Calculations on the gas-phase fragmentation of W(PF3) into atomic tungsten and PF3 with ωB97M-V//ωB97X-D3(BJ) (remark: not checked against measurements; includes a large, rough spin-orbit shift; a ground state's spin is unsure) yield a bond strength (BDE, 0 K) of 0.79 eV.
With B2GP-PLYP-D3(BJ)//ωB97X-D3(BJ), we obtain for the gas-phase dissociation Hf(MeCp)Me → HfMe + MeCp (remark: not checked against measurements) a bond strength (BDE, 0 K) of 4.42 eV.